First-principles data

When a 2D sheet of NbSeTe [No. 186] (5 layers) is calculated with PBE+rVV10L, the density of states within about 0.2 eV of the Fermi level is 1.014 states/eV per atom.